Simulation summary

## corundum-type Ga₂O₃, start: r²SCAN
G₀W₀@r²SCAN results
G0W0-corrected r2SCAN minimum direct band gap: 5.13 eV
E_g,dir − E_g (G0W0 on r2SCAN): 0.25 eV
expt.: smallest direct gap = 5.32 eV (corundum)

## thallium bismuth telluride (TlBiTe₂) (No. 166), start: r²SCAN
G₀W₀@r²SCAN results
G0W0-corrected r2SCAN minimum direct band gap: 0.78 eV
E_g,dir − E_g (G0W0 on r2SCAN): 0.00 eV

## Mg₂TeI₂ (No. 166), start: r²SCAN
G₀W₀@r²SCAN results
G0W0-corrected r2SCAN minimum direct band gap: 3.98 eV
E_g,dir − E_g (G0W0 on r2SCAN): 0.86 eV

## InAl2As3 (Cc), start: r²SCAN
G₀W₀@r²SCAN results
G0W0-corrected r2SCAN minimum direct band gap: 2.25 eV
E_g,dir − E_g (G0W0 on r2SCAN): 0.00 eV